Calculated properties

Calculations on interstitial H near the interface of HfO2 on Si(001) (7.9 Å into the Si from interface 2, the lower (001) face of Si against HfO2, bonded to 2 Si at charge +1, bonded to 1 Si at charge -1) with HSE06 (remark: one site in one model; a metastable level; its depth differs with its charge; this method missed its lab check) yield a (0/-1) charge transition level above the Si VBM of 0.73 eV, a trap depth below the Si conduction band, 0/-1 transition of 0.40 eV, an ε(0/-1) − E_VBM, a-HfO2 of 3.50 eV and a depth of the (0/-1) defect level below the conduction band edge of amorphous HfO2 of 2.05 eV.

With r2SCAN, we obtain for a regular Si-Si bond with added Cl near the interface of Si4O5N2 on Si(001) (at a depth of 1.0 Å in the Si from interface 1) (remark: one site in one model; the passivant doesn't stay bonded at the defect; the same calculation in HSE06 missed its lab check) a (+1/-1) charge transition level above the Si VBM of 0.32 eV.

Calculations on the nitrogen vacancy with added hydrogen near the interface between Si3N4 and (001) silicon (0.3 Å into the a-Si3N4 from interface 1) with HSE06 (remark: one site in one model; the passivant doesn't stay bonded at the defect; the defect moves or rebonds away from this site; includes a wider rearrangement of the stack; its depth differs with its charge; this method missed its lab check) yield a (+2/0) charge transition level above the Si VBM of 0.87 eV.

Calculations on the O interstitial near the interfaces of a ZrO2/SiO2/Si(001) gate stack (0.2 Å into the amorphous SiO2 from interface 3, the second interface of SiO2 with ZrO2, bonded to 1 O + 2 Zr at charge 0, bonded to 2 Zr at charge -2) with HISS (remark: one site in one model; one charge is only metastable; the defect moves or rebonds away from this site; not converged with the cell's size; its depth differs with its charge; the same calculation in HSE06 missed its lab check) yield a (0/-2) charge transition level above the Si VBM of -0.65 eV and a (-1/-2) charge transition level above the Si VBM of -1.33 eV.

Calculations on V_O near an interface of HfO2/SiO2/Si(110) (within the amorphous SiO2 layer adjoining the upper (110) silicon surface, at a distance of 1.9 Å from interface 1, 2 Si in the site's first shell) with r2SCAN (remark: one site in one model; one charge is only metastable; a nearby site is lower; a lower state of another sort isn't counted; the same calculation in HSE06 missed its lab check) yield a (+1/0) charge transition level above the Si VBM of -0.95 eV.

Calculations on an O vacancy near the interface of Al2O3 on Si(001) (2.3 Å into the amorphous Al2O3 from interface 2, the lower (001) face of Si against Al2O3, at a site bonded to 3 Al) with HISS (remark: one site in one model; one charge is only metastable; includes a wider rearrangement of the stack; the same calculation in HSE06 missed its lab check) yield a (+1/0) charge transition level above the Si VBM of 1.62 eV.

Calculations on N on the Si site near the interface of SiO2 on Si(001) (d = 8.9 Å into Si from interface 1, 4 bonded Si neighbours) with TASK (remark: one site in one model; the same calculation in HSE06 missed its lab check) yield a (+1/0) charge transition level above the Si VBM of 0.07 eV and a (0/-1) charge transition level above the Si VBM of 0.78 eV.

Calculations on missing O atom near the interface of a Si2N2O film on Si(001) (2-coordinated site (all Si) in amorphous Si2N2O, 0.3 Å away from interface 1) with HISS (remark: one site in one model; includes a wider rearrangement of the stack; not converged with the cell's size; the same calculation in HSE06 missed its lab check) yield a (+2/0) charge transition level above the Si VBM of 0.33 eV.

Calculations on a Ge vacancy near the Si(001)/pseudomorphic Ge interface (d = 5.1 Å into Ge from interface 1, 4 bonded Ge neighbours) with HSE06 (remark: one site in one model; this method missed its lab check) yield a (-1/-2) charge transition level above the Si VBM of 1.24 eV and a trap depth below the Si conduction band, -1/-2 transition of -0.12 eV.

With HSE06, we obtain for an O vacancy with added 2 H near the interface of Hf0.5Zr0.5O2/SiO2 on Si(001) (0.1 Å into the amorphous SiO2 from interface 2, the first interface of SiO2 with Hf0.5Zr0.5O2) (remark: one site in one model; this method missed its lab check) a (+2/0) charge transition level above the Si VBM of 0.37 eV.

Calculations on V_O near an interface of Al2O3/SiO2/Si(001) (0.9 Å inside the a-SiO2 layer, measured from interface 4 at the lower Si (001) face, site with 2 Si neighbours) with r2SCAN (remark: one site in one model; one charge is only metastable; includes a wider rearrangement of the stack; the same calculation in HSE06 missed its lab check) yield a (+2/0) charge transition level above the Si VBM of -1.07 eV.